DFT (LDA) gives Sb2SSeTe (P2_1/m) (remark: without LO-TO splitting) a top optical phonon of 248 cm⁻¹.
DFT-PBEsol predicts that ordered BeZn1.5Cd0.5SeTe2 (C2) (under uniaxial strain of +2% in the [100] direction) (remark: without LO-TO splitting) has a top optical phonon of 462 cm⁻¹.
DFT-r2SCAN gives BaSr2CaSe4 (Cmmm) (+1.5% biaxial strain in the (010) plane) (remark: without LO-TO splitting) a top optical phonon of 187 cm⁻¹.
PBEsol0+SOC predicts that CsSbSTe (R3m) (remark: without LO-TO splitting) has a top optical phonon of 220 cm⁻¹.